Fe4Pt5Ni (space group P4/mmm) (at 1.5 GPa) was studied in r²SCAN, where its mean atomic volume equals 13.7 Å^3/atom.